Ag7Al3 (space group C2/m) was studied in r2SCAN meta-GGA, where its shortest Ag–Al bond length equals 2.76 Å.
Within r2SCAN meta-GGA, MnNiSi$_{2}$Y (space group I$\bar{4}$m2) is found to have a shortest Mn–Si bond length of 2.38 Å, a shortest Ni–Si bond length of 2.38 Å and a shortest Y–Si bond length of 3.05 Å.
Ir$_{2}$NiZn$_{5}$ (space group I4/mmm) was studied in r2SCAN meta-GGA, where its shortest Ir–Zn bond length equals 2.58 Å, its shortest Ni–Zn bond length equals 2.58 Å and its Zn–Zn nearest-neighbor distance equals 2.58 Å.
Within r²SCAN+U+rVV10, AgBr$_{8}$Fe$_{2}$Rb (space group P$\bar{3}$) is found to have a shortest Fe–Br bond length of 2.35 Å, a shortest Ag–Br bond length of 2.81 Å and a shortest Rb–Br bond length of 3.82 Å.